With HSE06, we obtain for Mg on Al's site next to Zn on Al's site in α-Al2O3 (R-3c) (charge 0, spin 1, about C1 symmetry, nucleus: O with 3 Al at 1.86 to 1.95 Å and 1 Zn at 2.07 Å, 2.55 Å from the atom with the most spin) an isotropic ¹⁷O hyperfine constant A_iso of -13.2 MHz, an A_dip(¹⁷O) (A∥ = A_iso + 2A_dip) of -11.5 MHz, a Voronoi spin population of the atom of 0.166 electrons, a s-orbital spin population in the atom's PAW sphere of 0.005 electrons and a spin-up minus spin-down p occupation in the atom's PAW sphere of 0.147 electrons.

With r2SCAN, we obtain for C diffusion along the coincidence interface of Cu(111) with W(110) (matched at 10:8 surface cells, rotated by 5.3°, W strained by -0.3% and -2.3%) (remark: this method missed its lab check; an idealized interface) a ΔE_sub of C relative to the most stable C state there of 0.78 eV and an energy difference between interstitial C and the most stable state of C there of 0.00 eV.

Calculations on the first transition state in the aqueous cleavage of the Zr-O bond of ZrF3-OSi(OH)3 (a cluster model of a silicate of Zr) by HCl (3 further explicit waters, etchant at 1 mol/L, its parts already together, a path on which the metal first binds the new group; at this point: Zr-Cl forms) with B3LYP-D4/C-PCM yield a zirconium–oxygen separation along the bond to the leaving group of 2.010 angstrom, an imaginary frequency (absolute value) of 80 cm-1, an interatomic distance r(Zr-Cl) for the developing bond of 3.269 angstrom and an angle θ between the incipient bond and the bond to the leaving group (LG) of 76 °.

With r2SCAN, we obtain for an O atom (bonded to 2 Ga; to 1 In and 2 Ga without the defect; 2.03 Å from the defect) at an O vacancy (charge +2; the missing O was bonded to 1 In and 2 Ga; nearest metals Ga at 2.1 Å, Ga at 2.3 Å, In at 2.4 Å, Ga at 3.1 Å and Ga at 3.2 Å) in amorphous In-Ga-O with In:Ga = 1:5 (remark: such values missed their lab check; a learned potential made the glass; includes a lasting rearrangement of the glass) an oxygen-17 quadrupolar coupling C_Q of 4.06 MHz and an electric field gradient asymmetry parameter of 0.81.

With LDA on r2SCAN+rVV10 geometries, we obtain for a shorted capacitor of tetragonal (P42/nmc) HfO2 (100) between Pt(110) electrodes (8 cation planes thick, clamped to the polar phase's lattice, pseudocubic indices, fourfold axis in the plane along the polar phase's long axis, fcc Pt strained to fit the film, abrupt single-domain model) (remark: not checked against measurements; the electrode is strained by up to 6.2%; the film didn't stay uniform, so its phase and any polarization are only the starting ones; an electrode reconstructed; an electrode reconstructed in the reference capacitor) a change in the capacitor's total energy on going from the polar film to this phase of 53 meV per formula unit.

With rev-vdW-DF2, we obtain for the splitting of H2* into 2 H* on Al3Sc(111) terminated by both Al and Sc, with CH3 precoverage of 8.6 per nm² (surface cell area 1.16 nm²) a r‡(H–H), breaking bond of 1.13 angstrom, a TS imaginary mode frequency with a frozen slab (absolute value) of 1062 cm-1, a Q_ads^TS (Bader, net) of -0.74 e and a zero-point energy contribution to the forward activation barrier of -0.01 eV.

With LAK on r2SCAN geometries, we obtain for a Zn atom (bonded to 4 O; 3.69 Å from the defect) at an O vacancy holding one H (charge +1; as H on metal; the missing O was bonded to 4 Zn; nearest metals Zn at 1.9 Å, Zn at 2.0 Å, Zn at 2.0 Å, Zn at 3.0 Å and Zn at 3.5 Å) in amorphous In-Zn oxide (In:Zn = 1:3) (remark: such values missed their lab check; a learned potential made the glass; the sign means little, as η is near 1) a ⁶⁷Zn C_Q of 27.5 MHz.

Calculations on an ordered monolayer of the phosphonic acid C12H24F3O3P (R-PO(OH)2 → RPO3H* + H*, R = 12,12,12-trifluorododecyl, H* on a surface anion) on adsorbate-free wurtzite-structure ZnO(10-10) (surface density 2.98 molecules per nm², 1 in each cell) with rev-vdW-DF2 (remark: this kind of calculation missed its lab check; such tilts were far too large) yield a θ_tilt of the chains (vs surface normal) of 54 °.

Calculations on an O atom (neighbours In at 2.07 Å (which has 4 O), In at 2.11 Å (5 O), In at 2.14 Å (5 O); 2.1 Å from the defect) at an O vacancy (charge +2; the missing O was bonded to 4 In; nearest metals In at 2.2 Å, In at 2.6 Å, In at 2.7 Å, In at 2.8 Å and In at 3.6 Å) in amorphous In2O3 with r2SCAN ΔSCF (remark: not checked against measurements; a learned potential made the glass; includes a lasting rearrangement of the glass; without the cell's charged background, about 0.2 eV higher per unit of positive charge) yield an O 1s core-level binding energy shift relative to the O average in the defect-free film of 0.55 eV.

Calculations on the reaction [As(C6H4O2)(OH)](aq) ⇌ [AsO(C6H4O2)]⁻(aq) + H⁺(aq) (ligand, in any protonation state: catecholate) with LC-ωPBE-D3(BJ)/SMD//B3LYP-D4 with no outer waters and a literature proton hydration energy (remark: the same calculation in ωB97M-V/SMD missed its lab check; the method's mean absolute error on like measurements is 4.1 log units) yield an acidity constant pK_a at 25 °C of 12.7.

With HSE06, we obtain for F_O in amorphous In-Zn oxide (In:Zn = 5:1) (mean over 5 sites with 3 In around the defect's anion, Fermi level at the conduction band minimum, against ½F2 and ½O2) (remark: a learned potential made the glass; not checked against measurements; some sites trap no further electrons) a defect formation energy E^f[X^q] for q = +1 of -1.58 eV.

Calculations on a C atom (in CO; bonded to O, and to 4 W of the surface) of the adsorbed product of the step Co(C5H5)(CO)* → Co(C5H5)* + CO* (earlier: CoCp(CO)2 dissociates at its bond to CO) on uncovered (110) face of tungsten (coverage = 0.88/nm2) with PBEsol ΔSCF on r2SCAN+rVV10 geometries (remark: not checked against measurements; the product may have lower forms) yield a C 1s binding energy shift vs. C bound to O and Co in gaseous CpCo(CO)2 (adsorbate-free surface's work function added) of -3.01 eV.

Calculations on the aqueous cleavage of the B-O bond of [B(OH)F2-OSiH3]⁻ (a cluster model of borosilicate glass) by HF with H3O⁺ (3 further explicit waters, etchant at 1 mol/L, its parts already together, dissociative path) with PBE0-D3(BJ)/SMD//B3LYP-D4 (remark: this method missed its lab check) yield a ΔG‡ at 25 °C (maximum rise in G from the reactants or any prior minimum) of 54.8 kJ/mol and a log10 of the per-bond transition state theory rate in s⁻¹ at 25 °C with 1 M preformed etchant complex of 3.2.

Calculations on a Si atom (bonded to 2 H and N, and to O of the surface) of intact adsorbed trisilylamine on pristine monoclinic HfO2(-111) (coverage = 0.76/nm2) with r2SCAN ΔSCF on r2SCAN+rVV10 geometries (remark: not checked against measurements; at best metastable, as a reacted form is lower) yield a ΔBE(Si 2p3/2) vs. Si bonded to 3 H and N in SiH3(NSi2H6)(g) of -1.05 eV, an initial-state component of the Si 2p3/2 core-level binding energy shift, referenced to Si bonded to 3 H and N in isolated gas-phase SiH3(NSi2H6) of 0.46 eV and a relaxation part of the Si 2p3/2 core-level binding-energy shift relative to Si with 3 H and N neighbors in isolated gas-phase SiH3(NSi2H6) of -1.51 eV.

Calculations on the pre-reactive complex for the protonolysis reaction MoCl5 + CH3CH2OH → Mo(CH3CH2O)Cl4 + HCl in the gas phase (calculated as a doublet) with ωB97X-D3(BJ) yield a Mo–Cl distance (bond broken in the reaction) of 2.31 angstrom, a Mayer bond order (MBO) of the Mo–Cl bond cleaved during the reaction of 1.05, a H–O distance (bond broken in the reaction) of 0.97 angstrom, a Mayer bond order (MBO) of the H–O bond cleaved during the reaction of 0.93, a separation of the molybdenum and oxygen atoms between which the reaction forms a bond of 2.27 angstrom and a Mayer bond order of the new Mo–O bond made by the reaction of 0.31.

With HSE06 ΔSCF on r2SCAN+rVV10 geometries, we obtain for a surface Ga atom (bonded to H and 3 O; level with the adsorbate-free surface's top heavy atom) beside reacted SiH(NMe2)3 (split into C4H12N2Si (on Ga and O), H (on Ga) and C2H6N (on Ga)) on bare β-Ga2O3(010) (coverage 0.73 per nm²) (remark: its lab check passed, but had no case like this; the surface is metastable, as it has a lower form; other products may be lower) a Ga 2p3/2 binding energy shift relative to the substrate peak of -1.05 eV.